Calculated properties

* Si, Se–Zn defect pair (Se_Si–Zn_Si), charge +1, spin 1/2, about Cs symmetry, nucleus: Se with 3 Si at 2.44 to 2.45 Å and 1 Zn at 2.62 Å, part of the defect, 3.99 Å from the atom with the most spin: PBEsol on HSE06 geometries (remark: probably depends on the cell's size; the isotropic part lacks core polarization; in a test radical the isotropic part was over 25% off the all-electron value) isotropic ⁷⁷Se hyperfine coupling constant -6.27 MHz, ⁷⁷Se anisotropic HFCC A_dip (A∥ = A_iso + 2A_dip) 3.28 MHz